Relaxed structures from a DFT study of these cases:
- a 2-atom Fe cluster on monolayer 1T-PtSe2
- a single Fe adatom on monolayer 1T-PtSe2
- a 3-atom Fe cluster on monolayer 1T-PtSe2
- a 4-atom Fe cluster on monolayer 1T-PtSe2
- a 5-atom Fe cluster on monolayer 1T-PtSe2
- a 6-atom Fe cluster on monolayer 1T-PtSe2

They can include metastable forms and reference structures, such as a clean host or a free molecule. Learned potentials proposed many of the starting structures, and made any amorphous part.

A slab (Fe2Pt16Se32, net moment 6 μB), relaxed in rev-vdW-DF2:
50
Lattice="14.8747 0 0 7.4374 12.8819 0 0 0 21.3984" pbc="T T F"
Se 7.449 2.146 2.037
Se 14.865 2.128 2.045
Se 3.72 2.175 1.995
Se 5.562 5.355 1.988
Se 12.993 5.369 2.045
Se 16.726 5.362 1.983
Se 7.41 8.572 1.989
Se 11.188 8.567 2.034
Se 14.901 8.573 1.993
Se 18.572 8.578 1.984
Se 9.292 11.847 2.033
Se 16.739 11.819 2.036
Se 11.152 2.145 2.052
Se 9.312 5.38 2.058
Se 13.004 11.802 2.051
Se 20.472 11.816 2.057
Pt 5.577 3.226 3.34
Pt 16.732 3.223 3.334
Pt 7.416 6.441 3.342
Pt 14.877 6.437 3.334
Pt 18.584 6.435 3.314
Pt 5.567 9.643 3.339
Pt 9.272 9.649 3.287
Pt 16.738 9.658 3.338
Pt 0.01 0.013 3.403
Pt 3.712 0.037 3.36
Pt 7.438 0 3.367
Pt 9.297 3.225 3.377
Pt 13.015 3.221 3.368
Pt 11.172 6.444 3.403
Pt 13.047 9.637 3.36
Pt 18.597 12.881 3.376
Se 1.871 1.106 4.705
Se 5.58 1.091 4.686
Se 9.295 1.072 4.697
Se 13.011 1.082 4.714
Se 3.713 4.301 4.653
Se 7.422 4.302 4.681
Se 11.161 4.287 4.714
Se 14.885 4.3 4.676
Se 5.553 7.501 4.655
Se 9.279 7.523 4.74
Se 13.051 7.508 4.704
Se 16.738 7.506 4.652
Se 7.432 10.717 4.74
Se 11.167 10.743 4.716
Se 14.893 10.727 4.685
Se 18.593 10.717 4.679
Fe 9.213 9.622 5.987
Fe 10.754 10.586 7.062

A slab (Fe2Pt16Se32, net moment 6 μB), relaxed in PBEsol:
50
Lattice="14.8016 0 0 7.4008 12.8186 0 0 0 21.2933" pbc="T T F"
Se 16.663 5.55 1.847
Se 20.176 11.634 1.835
Se 14.786 2.151 1.901
Se 11.072 2.147 1.97
Se 9.223 5.359 2.023
Se 12.932 5.363 1.979
Se 18.508 8.543 1.996
Se 14.773 8.573 1.96
Se 16.608 11.758 1.955
Se 7.353 2.159 2.054
Se 5.524 5.315 2.065
Se 7.41 8.583 2.063
Se 11.058 8.575 2.057
Se 12.836 11.816 2.109
Se 3.675 2.011 2.206
Se 9.348 11.836 2.203
Pt 14.71 0.003 3.109
Pt 16.607 3.288 3.118
Pt 12.932 3.216 3.247
Pt 18.472 12.8 3.24
Pt 7.391 0.009 3.315
Pt 9.235 3.213 3.304
Pt 7.382 6.422 3.333
Pt 11.086 6.419 3.308
Pt 14.802 6.444 3.253
Pt 18.475 6.429 3.31
Pt 12.938 9.616 3.319
Pt 16.633 9.624 3.252
Pt 20.322 9.631 3.307
Pt 5.531 3.191 3.403
Pt 9.253 9.64 3.401
Pt 11.144 12.794 3.677
Se 12.955 1.096 4.54
Se 9.264 1.065 4.583
Se 14.78 4.246 4.554
Se 3.594 4.252 4.61
Se 7.408 4.291 4.634
Se 11.096 4.274 4.582
Se 5.531 7.491 4.635
Se 9.238 7.465 4.635
Se 12.958 7.468 4.592
Se 16.623 7.509 4.57
Se 14.809 10.678 4.585
Se 18.461 10.696 4.564
Se 7.365 10.791 4.606
Se 5.682 1.097 4.76
Se 11.142 10.555 4.759
Fe 0.464 0.605 5.389
Fe 1.568 2.484 5.387
Se 2.697 0.561 6.003

A slab (Fe2Pt16Se32, net moment 6 μB), relaxed in rev-vdW-DF2:
50
Lattice="14.8747 0 0 7.4374 12.8819 0 0 0 21.3984" pbc="T T F"
Se 16.745 5.566 1.825
Se 20.289 11.7 1.822
Se 14.872 2.152 1.949
Se 14.844 8.619 1.93
Se 16.691 11.819 1.928
Se 7.391 2.171 2.031
Se 11.139 2.162 1.96
Se 5.555 5.339 2.035
Se 9.273 5.381 2
Se 12.996 5.377 1.965
Se 7.45 8.622 2.034
Se 11.113 8.615 2.034
Se 18.595 8.587 1.955
Se 12.9 11.872 2.085
Se 3.679 2.037 2.213
Se 9.373 11.896 2.208
Pt 16.693 3.309 3.196
Pt 22.216 12.876 3.19
Pt 7.428 0.009 3.322
Pt 9.284 3.228 3.317
Pt 12.995 3.233 3.288
Pt 11.142 6.448 3.319
Pt 7.421 6.451 3.336
Pt 14.876 6.478 3.256
Pt 18.569 6.462 3.306
Pt 13.002 9.662 3.325
Pt 16.715 9.673 3.252
Pt 20.423 9.673 3.304
Pt 18.564 12.862 3.251
Pt 5.562 3.211 3.415
Pt 9.297 9.68 3.414
Pt 11.198 12.856 3.687
Se 9.309 1.066 4.622
Se 12.991 1.107 4.629
Se 11.142 4.301 4.635
Se 14.833 4.299 4.636
Se 13.026 7.506 4.629
Se 16.709 7.548 4.598
Se 14.883 10.73 4.622
Se 18.554 10.742 4.596
Se 3.639 4.307 4.667
Se 7.448 4.315 4.674
Se 5.559 7.529 4.664
Se 9.284 7.495 4.675
Se 7.389 10.803 4.666
Se 5.714 1.099 4.796
Se 11.201 10.602 4.798
Fe 0.438 0.627 5.484
Fe 1.554 2.517 5.487
Se 2.704 0.572 6.062

A slab (Fe3Pt16Se32, net moment 8.1 μB), relaxed in r2SCAN+rVV10:
51
Lattice="14.7368 0 0 7.3684 12.7624 0 0 0 21.2" pbc="T T F"
Se 3.685 2.193 1.873
Se 5.47 5.285 1.874
Se 16.636 5.286 1.873
Se 7.4 2.109 2
Se 11.053 2.127 2.045
Se 14.706 2.11 1.998
Se 9.2 5.31 1.999
Se 12.907 5.31 1.998
Se 7.356 8.503 1.999
Se 14.747 8.504 2.001
Se 18.421 8.544 2
Se 9.21 11.714 1.998
Se 12.896 11.71 2.001
Se 16.579 11.699 2.045
Se 20.263 11.699 2.045
Se 11.052 8.508 2.06
Pt 1.852 3.196 3.245
Pt 5.518 3.196 3.247
Pt 3.684 6.371 3.247
Pt 3.684 0.062 3.272
Pt 7.315 6.35 3.272
Pt 14.791 6.35 3.272
Pt 0.007 0.007 3.352
Pt 7.361 0.006 3.354
Pt 11.053 0 3.371
Pt 9.201 3.193 3.353
Pt 12.904 3.193 3.352
Pt 11.052 6.375 3.356
Pt 5.524 9.563 3.353
Pt 9.205 9.575 3.355
Pt 12.9 9.575 3.359
Pt 16.581 9.563 3.353
Se 1.861 1.108 4.62
Se 5.508 1.107 4.622
Se 7.322 4.249 4.622
Se 14.784 4.248 4.62
Se 3.684 4.254 4.561
Se 5.498 7.407 4.621
Se 16.607 7.407 4.622
Se 9.201 1.069 4.688
Se 12.904 1.069 4.687
Se 11.053 4.267 4.698
Se 7.38 10.63 4.697
Se 14.727 10.629 4.7
Se 18.421 10.625 4.688
Se 9.093 7.378 4.757
Se 13.006 7.377 4.755
Se 11.05 10.765 4.754
Fe 11.047 7.165 6.14
Fe 9.887 9.175 6.14
Fe 12.204 9.173 6.142

A slab (Fe3Pt16Se32, net moment 8 μB), relaxed in r2SCAN+rVV10:
51
Lattice="14.7368 0 0 7.3684 12.7624 0 0 0 21.2" pbc="T T F"
Se 11.038 2.25 1.814
Se 14.749 2.249 1.815
Se 12.897 5.473 1.784
Se 9.197 5.357 1.893
Se 16.593 5.355 1.894
Se 11.047 8.603 1.948
Se 14.747 8.603 1.95
Se 3.683 2.099 1.965
Se 7.37 2.1 1.965
Se 5.527 5.299 1.97
Se 12.895 11.732 2.017
Se 7.343 8.524 2.081
Se 18.447 8.522 2.08
Se 9.116 11.691 2.133
Se 16.674 11.693 2.132
Se 20.264 11.632 2.218
Pt 12.895 3.314 3.104
Pt 9.221 3.218 3.225
Pt 16.568 3.216 3.226
Pt 11.056 6.433 3.194
Pt 14.735 6.432 3.198
Pt 3.666 0.006 3.346
Pt 7.386 0.008 3.346
Pt 5.526 3.166 3.287
Pt 3.676 6.336 3.311
Pt 7.378 6.337 3.311
Pt 12.895 9.608 3.312
Pt 11.067 0.145 3.354
Pt 14.722 0.14 3.356
Pt 9.204 9.549 3.405
Pt 16.585 9.548 3.405
Pt 5.525 9.377 3.54
Se 11.079 4.314 4.491
Se 14.71 4.311 4.491
Se 1.833 1.147 4.636
Se 5.526 1.07 4.641
Se 9.219 1.15 4.636
Se 3.665 4.208 4.606
Se 7.387 4.209 4.606
Se 9.252 7.37 4.63
Se 12.895 7.447 4.562
Se 16.54 7.369 4.631
Se 12.892 1.319 4.712
Se 5.527 7.22 4.727
Se 11.061 10.639 4.68
Se 14.728 10.641 4.681
Fe 20.255 11.698 4.857
Se 7.346 10.175 5.165
Se 18.434 10.171 5.158
Fe 12.868 0.039 6.875
Fe 20.261 10.514 6.85

A slab (Fe3Pt16Se32, net moment 12 μB), relaxed in r2SCAN+rVV10:
51
Lattice="14.7368 0 0 7.3684 12.7624 0 0 0 21.2" pbc="T T F"
Se 7.369 2.325 1.801
Se 10.882 8.41 1.802
Se 18.592 8.41 1.801
Se 14.736 2.127 1.936
Se 5.504 5.305 1.915
Se 9.233 5.305 1.916
Se 7.368 8.534 1.916
Se 3.688 2.11 1.956
Se 11.049 2.11 1.957
Se 12.907 5.329 1.957
Se 16.566 5.329 1.956
Se 14.737 8.556 2.048
Se 9.226 11.704 1.957
Se 12.935 11.675 2.048
Se 16.538 11.675 2.048
Se 20.247 11.704 1.957
Pt 7.368 6.381 3.199
Pt 0 0.002 3.269
Pt 3.676 0.005 3.308
Pt 11.061 0.005 3.309
Pt 7.368 0.081 3.3
Pt 1.841 3.19 3.268
Pt 5.528 3.215 3.252
Pt 9.209 3.215 3.253
Pt 12.896 3.19 3.269
Pt 3.706 6.371 3.252
Pt 11.031 6.371 3.253
Pt 14.737 6.371 3.308
Pt 12.824 9.531 3.3
Pt 16.649 9.531 3.3
Pt 5.547 9.558 3.253
Pt 9.191 9.558 3.253
Se 1.826 1.073 4.601
Se 12.911 1.073 4.601
Se 3.676 4.25 4.611
Se 11.06 4.25 4.612
Se 14.737 4.236 4.601
Se 7.368 4.281 4.557
Se 5.55 7.431 4.557
Se 9.187 7.431 4.557
Se 7.369 10.644 4.612
Se 5.503 1.097 4.675
Se 9.233 1.097 4.676
Se 12.877 7.408 4.676
Se 16.597 7.408 4.675
Se 11.012 10.639 4.676
Se 18.462 10.639 4.676
Fe 14.737 9.223 5.006
Fe 13.514 11.341 5.007
Fe 15.959 11.341 5.006
Se 14.737 10.635 6.947

A slab (Fe3Pt16Se32, net moment 8 μB), relaxed in PBEsol:
51
Lattice="14.8016 0 0 7.4008 12.8186 0 0 0 21.2933" pbc="T T F"
Se 3.7 2.204 1.939
Se 5.492 5.307 1.939
Se 16.711 5.307 1.938
Se 9.216 5.32 2.033
Se 12.987 5.32 2.032
Se 7.365 8.526 2.033
Se 11.101 8.546 2.019
Se 14.837 8.526 2.033
Se 9.251 11.791 2.032
Se 12.952 11.79 2.033
Se 7.431 2.119 2.064
Se 11.101 2.139 2.105
Se 14.771 2.119 2.063
Se 18.502 8.581 2.064
Se 16.65 11.749 2.104
Se 20.355 11.749 2.104
Pt 3.7 0.07 3.3
Pt 1.858 3.209 3.283
Pt 5.543 3.209 3.283
Pt 3.7 6.4 3.283
Pt 7.34 6.374 3.3
Pt 11.101 6.411 3.307
Pt 14.862 6.374 3.3
Pt 9.253 9.613 3.307
Pt 12.95 9.613 3.308
Pt 0.009 0.006 3.382
Pt 7.392 0.006 3.382
Pt 11.101 0 3.397
Pt 9.241 3.21 3.383
Pt 12.961 3.209 3.382
Pt 5.55 9.603 3.382
Pt 16.653 9.603 3.382
Se 1.868 1.108 4.625
Se 5.532 1.108 4.625
Se 3.7 4.273 4.569
Se 7.357 4.269 4.625
Se 14.845 4.269 4.625
Se 5.525 7.441 4.625
Se 16.677 7.442 4.625
Se 9.244 1.072 4.687
Se 12.958 1.072 4.687
Se 11.101 4.323 4.669
Se 9.169 7.43 4.682
Se 13.032 7.43 4.682
Se 7.444 10.658 4.669
Se 14.759 10.658 4.67
Se 18.502 10.675 4.687
Se 11.1 10.775 4.682
Fe 11.1 7.225 6.016
Fe 9.957 9.205 6.016
Fe 12.241 9.204 6.016

A slab (Fe3Pt16Se32, net moment 8 μB), relaxed in rev-vdW-DF2:
51
Lattice="14.8747 0 0 7.4374 12.8819 0 0 0 21.3984" pbc="T T F"
Se 3.718 2.21 1.92
Se 5.523 5.335 1.92
Se 16.789 5.335 1.921
Se 7.464 2.132 2.038
Se 14.848 2.132 2.038
Se 9.269 5.354 2.024
Se 13.044 5.354 2.024
Se 7.412 8.571 2.024
Se 11.156 8.588 2.043
Se 14.901 8.57 2.024
Se 18.594 8.618 2.038
Se 9.299 11.84 2.024
Se 13.013 11.839 2.024
Se 11.156 2.148 2.076
Se 16.734 11.808 2.075
Se 20.454 11.808 2.076
Pt 3.719 0.069 3.32
Pt 1.868 3.225 3.295
Pt 5.569 3.225 3.294
Pt 3.719 6.431 3.294
Pt 7.377 6.406 3.319
Pt 14.935 6.406 3.32
Pt 0.007 0.007 3.388
Pt 7.431 0.007 3.387
Pt 11.156 0 3.404
Pt 9.287 3.223 3.387
Pt 13.025 3.223 3.388
Pt 11.156 6.44 3.353
Pt 5.576 9.652 3.387
Pt 9.296 9.662 3.353
Pt 13.016 9.662 3.353
Pt 16.737 9.652 3.387
Se 3.719 4.294 4.614
Se 1.874 1.114 4.669
Se 5.564 1.114 4.668
Se 9.29 1.077 4.724
Se 13.022 1.077 4.725
Se 7.395 4.286 4.668
Se 11.156 4.321 4.719
Se 14.918 4.286 4.669
Se 5.55 7.482 4.668
Se 16.763 7.482 4.668
Se 7.46 10.721 4.718
Se 14.853 10.722 4.718
Se 18.594 10.727 4.724
Se 9.207 7.463 4.752
Se 13.102 7.463 4.751
Se 11.155 10.836 4.751
Fe 11.153 7.254 6.136
Fe 10 9.252 6.136
Fe 12.305 9.251 6.137

A slab (Fe3Pt16Se32, net moment 8.1 μB), relaxed in PBEsol:
51
Lattice="14.8016 0 0 7.4008 12.8186 0 0 0 21.2933" pbc="T T F"
Se 12.953 5.496 1.839
Se 11.076 2.248 1.863
Se 14.827 2.248 1.863
Se 9.24 5.379 1.942
Se 16.661 5.379 1.942
Se 3.7 2.106 2.015
Se 7.401 2.108 2.015
Se 5.552 5.32 2.014
Se 11.095 8.633 1.997
Se 14.808 8.633 1.998
Se 7.388 8.552 2.109
Se 18.514 8.552 2.109
Se 12.95 11.787 2.066
Se 16.751 11.749 2.179
Se 20.352 11.697 2.25
Se 9.153 11.75 2.179
Pt 12.951 3.318 3.11
Pt 9.259 3.23 3.248
Pt 16.644 3.229 3.247
Pt 11.103 6.459 3.22
Pt 14.8 6.46 3.223
Pt 5.55 3.181 3.305
Pt 3.692 6.364 3.324
Pt 7.41 6.365 3.326
Pt 12.952 9.648 3.325
Pt 3.681 0.006 3.368
Pt 7.42 0.006 3.364
Pt 11.128 0.159 3.361
Pt 14.775 0.159 3.361
Pt 9.241 9.595 3.418
Pt 16.661 9.595 3.419
Pt 5.551 9.405 3.537
Se 11.134 4.322 4.478
Se 14.77 4.321 4.478
Se 5.552 1.074 4.629
Se 1.84 1.154 4.628
Se 9.259 1.154 4.627
Se 3.684 4.23 4.597
Se 7.417 4.229 4.596
Se 9.282 7.409 4.621
Se 16.623 7.408 4.621
Se 12.951 7.482 4.555
Se 12.951 1.305 4.689
Se 5.55 7.251 4.717
Se 11.108 10.683 4.666
Se 14.794 10.685 4.666
Fe 20.352 11.72 4.755
Se 7.366 10.244 5.114
Se 18.536 10.245 5.114
Fe 20.352 10.459 6.724
Fe 20.351 12.679 6.777

A slab (Fe3Pt16Se32, net moment 8.1 μB), relaxed in rev-vdW-DF2:
51
Lattice="14.8747 0 0 7.4374 12.8819 0 0 0 21.3984" pbc="T T F"
Se 11.133 2.26 1.846
Se 14.897 2.26 1.846
Se 13.017 5.522 1.815
Se 9.283 5.404 1.924
Se 16.745 5.404 1.924
Se 3.72 2.115 1.999
Se 7.436 2.119 1.999
Se 5.58 5.344 2
Se 11.154 8.674 1.972
Se 14.878 8.673 1.973
Se 13.013 11.847 2.049
Se 7.416 8.598 2.101
Se 18.614 8.6 2.101
Se 9.196 11.81 2.167
Se 16.837 11.809 2.167
Se 20.452 11.753 2.251
Pt 13.015 3.336 3.122
Pt 11.158 6.489 3.229
Pt 14.873 6.49 3.233
Pt 5.577 3.195 3.324
Pt 9.305 3.244 3.261
Pt 16.726 3.243 3.26
Pt 3.711 6.395 3.338
Pt 7.446 6.395 3.342
Pt 13.016 9.696 3.336
Pt 3.699 0.007 3.385
Pt 7.457 0.007 3.379
Pt 11.181 0.155 3.391
Pt 14.849 0.154 3.39
Pt 9.288 9.64 3.429
Pt 16.742 9.639 3.43
Pt 5.578 9.46 3.567
Se 11.188 4.345 4.521
Se 14.843 4.343 4.521
Se 7.456 4.25 4.643
Se 3.699 4.251 4.642
Se 13.014 7.519 4.594
Se 5.58 1.077 4.678
Se 1.849 1.16 4.679
Se 9.304 1.159 4.678
Se 13.015 1.325 4.749
Se 9.333 7.444 4.662
Se 16.701 7.443 4.663
Se 11.163 10.732 4.71
Se 14.868 10.736 4.71
Se 5.577 7.286 4.763
Fe 20.452 11.786 4.834
Se 7.418 10.297 5.179
Se 18.612 10.298 5.18
Fe 20.452 10.501 6.817
Fe 20.454 12.736 6.895

A slab (Fe4Pt16Se32, net moment 12 μB), relaxed in r2SCAN+rVV10:
52
Lattice="14.7368 0 0 7.3684 12.7624 0 0 0 21.2" pbc="T T F"
Se 13.16 11.507 1.744
Se 16.659 11.637 1.827
Se 7.392 2.131 1.906
Se 18.453 8.491 1.916
Se 20.303 11.682 1.924
Se 11.075 2.169 1.98
Se 5.527 5.328 2.003
Se 9.215 5.342 2.018
Se 7.418 8.506 2.02
Se 11.05 8.538 2.049
Se 14.722 8.478 1.967
Se 3.598 2.121 2.08
Se 14.707 2.136 2.102
Se 12.894 5.32 2.061
Se 16.587 5.28 2.05
Se 9.186 11.775 2.107
Pt 16.611 9.553 3.221
Pt 11.159 12.718 3.206
Pt 14.849 12.704 3.153
Pt 18.434 12.75 3.219
Pt 5.53 3.17 3.292
Pt 9.208 3.187 3.297
Pt 7.373 6.391 3.347
Pt 18.434 6.416 3.317
Pt 5.535 9.569 3.271
Pt 12.936 9.571 3.32
Pt 14.639 0.001 3.397
Pt 12.862 3.202 3.398
Pt 11.047 6.402 3.366
Pt 14.746 6.386 3.354
Pt 9.208 9.608 3.378
Pt 16.519 3.18 3.472
Se 5.684 0.939 4.53
Se 9.234 1.033 4.563
Se 7.36 4.225 4.646
Se 5.528 7.476 4.643
Se 16.593 7.48 4.63
Se 14.815 10.64 4.554
Se 18.423 10.64 4.553
Se 12.76 1.056 4.691
Se 11.002 4.263 4.68
Se 9.205 7.461 4.688
Se 12.901 7.46 4.692
Se 7.321 10.621 4.674
Se 11.099 10.701 4.66
Se 14.685 4.3 4.777
Se 3.69 4.351 4.769
Se 1.293 1.166 5.112
Fe 3.506 0.613 5.705
Fe 4.852 2.621 5.993
Fe 2.517 2.836 6.229
Fe 3.804 1.773 7.839

A slab (Fe4Pt16Se32, net moment 12 μB), relaxed in r2SCAN+rVV10:
52
Lattice="14.7368 0 0 7.3684 12.7624 0 0 0 21.2" pbc="T T F"
Se 5.515 5.405 1.895
Se 7.326 8.484 1.912
Se 18.492 8.455 1.894
Se 3.681 2.167 1.989
Se 7.371 2.164 1.978
Se 9.238 5.301 2.018
Se 16.547 5.3 2.035
Se 11.027 8.482 1.98
Se 14.769 8.487 1.99
Se 9.175 11.689 1.98
Se 12.892 11.698 1.978
Se 16.612 11.682 1.979
Se 20.262 11.731 2.018
Se 11.058 2.13 2.056
Se 14.738 2.128 2.064
Se 12.896 5.319 2.064
Pt 5.529 3.265 3.273
Pt 3.689 6.384 3.285
Pt 7.358 6.388 3.271
Pt 9.16 9.542 3.279
Pt 16.645 9.536 3.274
Pt 5.527 9.559 3.271
Pt 12.889 9.569 3.289
Pt 11.047 12.759 3.288
Pt 14.733 12.761 3.288
Pt 1.854 3.194 3.373
Pt 9.203 3.196 3.358
Pt 12.897 3.192 3.389
Pt 11.041 6.386 3.364
Pt 14.746 6.39 3.373
Pt 7.366 12.75 3.365
Pt 18.422 12.753 3.358
Se 3.706 4.288 4.648
Se 7.349 4.291 4.629
Se 5.528 7.446 4.594
Se 9.171 7.445 4.637
Se 16.619 7.446 4.649
Se 7.349 10.601 4.637
Se 18.443 10.6 4.629
Se 1.882 1.034 4.699
Se 9.166 1.038 4.676
Se 12.895 1.052 4.702
Se 5.521 1.157 4.701
Se 11.043 4.26 4.702
Se 14.747 4.26 4.711
Se 12.889 7.494 4.699
Se 10.961 10.582 4.689
Se 14.814 10.584 4.702
Fe 12.875 10.301 6.101
Fe 11.673 12.384 6.099
Fe 14.052 12.369 6.115
Fe 12.823 11.662 8.034

A slab (Fe4Pt16Se32, net moment 12 μB), relaxed in r2SCAN+rVV10:
52
Lattice="14.7368 0 0 7.3684 12.7624 0 0 0 21.2" pbc="T T F"
Se 7.351 2.258 1.779
Se 9.112 5.274 1.786
Se 3.664 2.106 1.919
Se 11.058 2.128 1.889
Se 14.735 2.129 1.931
Se 5.512 5.321 1.871
Se 16.621 5.281 1.89
Se 7.381 8.528 1.91
Se 11.026 8.479 1.898
Se 18.466 8.475 1.881
Se 16.552 11.649 1.944
Se 9.216 11.695 1.944
Se 20.265 11.697 1.918
Se 12.892 11.755 1.885
Se 12.923 5.367 1.963
Se 14.743 8.505 1.982
Pt 7.366 0.042 3.162
Pt 5.525 3.19 3.197
Pt 9.198 3.2 3.179
Pt 12.888 3.199 3.238
Pt 3.706 6.364 3.225
Pt 7.366 6.374 3.189
Pt 11.021 6.367 3.191
Pt 12.914 9.571 3.196
Pt 20.257 9.57 3.24
Pt 18.414 12.761 3.225
Pt 3.693 0.01 3.264
Pt 14.733 0 3.256
Pt 16.567 3.195 3.26
Pt 14.743 6.395 3.299
Pt 9.206 9.551 3.256
Pt 16.571 9.564 3.292
Se 5.562 1.072 4.54
Se 9.187 1.07 4.521
Se 7.365 4.254 4.511
Se 11.031 4.265 4.538
Se 9.205 7.408 4.541
Fe 12.8 7.425 4.505
Fe 14.712 10.749 4.496
Se 1.835 1.07 4.59
Se 12.876 1.07 4.554
Se 3.699 4.245 4.564
Se 14.719 4.26 4.595
Se 5.541 7.435 4.554
Se 7.357 10.63 4.579
Se 11.054 10.631 4.6
Se 18.417 10.644 4.576
Se 16.64 7.411 4.656
Fe 14.746 8.52 5.588
Fe 12.775 9.663 6.056
Se 12.916 7.394 6.83
Se 14.805 10.677 6.822

A slab (Fe4Pt16Se32, net moment 13.5 μB), relaxed in r2SCAN+rVV10:
52
Lattice="14.7368 0 0 7.3684 12.7624 0 0 0 21.2" pbc="T T F"
Se 7.345 2.124 1.925
Se 10.951 2.092 1.945
Se 14.719 8.652 1.917
Se 12.886 11.726 1.922
Se 3.693 2.123 1.965
Se 14.784 2.113 2.016
Se 5.524 5.338 2.016
Se 9.216 5.317 2.017
Se 12.901 5.309 1.987
Se 16.606 5.275 2.014
Se 7.362 8.511 2.024
Se 11.055 8.508 2.009
Se 18.412 8.499 2.03
Se 9.194 11.689 2.014
Se 16.575 11.708 1.961
Se 20.266 11.71 2.034
Pt 14.75 6.409 3.222
Pt 7.356 0.01 3.271
Pt 11.017 0.002 3.322
Pt 5.532 3.19 3.3
Pt 9.164 3.17 3.307
Pt 12.895 3.171 3.254
Pt 7.37 6.381 3.344
Pt 11.061 6.376 3.339
Pt 9.212 9.569 3.342
Pt 12.892 9.63 3.298
Pt 16.56 9.608 3.314
Pt 11.057 12.759 3.3
Pt 1.891 3.156 3.354
Pt 3.692 6.364 3.361
Pt 20.256 9.574 3.351
Pt 7.387 12.757 3.365
Se 5.53 1.062 4.608
Se 9.17 1.057 4.633
Se 14.723 10.677 4.627
Se 1.877 1.035 4.681
Se 12.867 1.075 4.677
Se 3.717 4.236 4.677
Se 7.358 4.243 4.655
Se 11.067 4.228 4.711
Se 5.533 7.447 4.678
Se 9.217 7.441 4.67
Se 12.926 7.452 4.689
Se 16.544 7.458 4.657
Se 7.371 10.622 4.679
Se 11.057 10.648 4.653
Se 18.405 10.643 4.668
Se 14.847 4.157 4.827
Fe 12.853 3.18 6.039
Fe 14.709 6.378 5.984
Fe 12.581 5.484 6.512
Fe 14.406 4.442 7.319

A slab (Fe4Pt16Se32, net moment 11.6 μB), relaxed in r2SCAN+rVV10:
52
Lattice="14.7368 0 0 7.3684 12.7624 0 0 0 21.2" pbc="T T F"
Se 13.148 11.533 1.75
Se 16.653 11.652 1.824
Se 7.393 2.132 1.914
Se 18.463 8.493 1.91
Se 20.308 11.685 1.929
Se 11.07 2.169 1.982
Se 5.522 5.336 2.013
Se 9.209 5.338 2.02
Se 16.593 5.301 2.043
Se 7.414 8.502 2.022
Se 11.047 8.534 2.034
Se 14.737 8.461 1.956
Se 3.597 2.12 2.083
Se 14.708 2.128 2.101
Se 12.895 5.318 2.053
Se 9.181 11.775 2.108
Pt 16.613 9.555 3.213
Pt 11.146 12.72 3.226
Pt 14.844 12.707 3.164
Pt 18.432 12.752 3.222
Pt 5.53 3.17 3.296
Pt 9.207 3.186 3.304
Pt 18.431 6.428 3.325
Pt 5.538 9.568 3.274
Pt 12.942 9.569 3.298
Pt 14.645 0 3.405
Pt 12.862 3.202 3.394
Pt 7.37 6.39 3.354
Pt 11.047 6.401 3.356
Pt 14.743 6.386 3.354
Pt 9.209 9.602 3.373
Pt 16.518 3.174 3.467
Se 5.674 0.94 4.542
Se 14.813 10.635 4.545
Se 9.232 1.03 4.571
Se 16.59 7.489 4.632
Se 18.42 10.639 4.551
Se 11.108 10.69 4.643
Se 12.767 1.056 4.687
Se 7.358 4.223 4.654
Se 11.004 4.267 4.679
Se 5.529 7.481 4.654
Se 9.21 7.457 4.684
Se 12.898 7.466 4.677
Se 7.328 10.616 4.681
Se 3.691 4.339 4.757
Se 14.691 4.303 4.757
Se 1.298 1.143 5.144
Fe 3.51 0.624 5.727
Fe 4.858 2.625 6.022
Fe 2.521 2.841 6.233
Fe 3.787 1.779 7.862

A slab (Fe4Pt16Se32), relaxed in r2SCAN+rVV10:
52
Lattice="14.7368 0 0 7.3684 12.7624 0 0 0 21.2" pbc="T T F"
Se 7.357 2.247 1.756
Se 9.101 5.268 1.757
Se 3.671 2.097 1.905
Se 11.066 2.119 1.882
Se 14.743 2.121 1.913
Se 5.495 5.336 1.86
Se 16.627 5.288 1.869
Se 7.388 8.534 1.906
Se 11.036 8.466 1.925
Se 18.47 8.481 1.869
Se 9.227 11.689 1.944
Se 12.922 11.734 1.925
Se 20.271 11.696 1.913
Se 12.922 5.355 1.963
Se 16.561 11.655 1.963
Se 14.695 8.532 2.06
Pt 11.057 -0.001 3.229
Pt 7.39 0.073 3.181
Pt 5.529 3.2 3.172
Pt 9.203 3.195 3.162
Pt 12.897 3.187 3.229
Pt 16.578 3.193 3.234
Pt 11 6.326 3.182
Pt 3.705 6.369 3.217
Pt 7.362 6.374 3.172
Pt 20.261 9.571 3.234
Pt 7.373 12.76 3.247
Pt 3.7 0.017 3.266
Pt 14.735 6.382 3.307
Pt 9.204 9.549 3.267
Pt 12.879 9.581 3.349
Pt 16.577 9.572 3.308
Se 5.565 1.103 4.534
Se 9.211 1.093 4.528
Se 12.89 1.066 4.55
Se 3.701 4.242 4.545
Se 11.028 4.239 4.529
Se 7.369 4.254 4.487
Se 5.545 7.436 4.546
Se 9.196 7.391 4.535
Fe 12.767 7.364 4.467
Fe 14.743 10.787 4.466
Se 1.839 1.077 4.578
Se 14.736 4.239 4.579
Se 7.355 10.631 4.578
Se 18.433 10.643 4.579
Se 11 10.666 4.641
Se 16.647 7.404 4.668
Fe 14.744 8.506 5.606
Fe 12.757 9.654 6.047
Se 12.87 7.396 6.794
Se 14.768 10.685 6.794
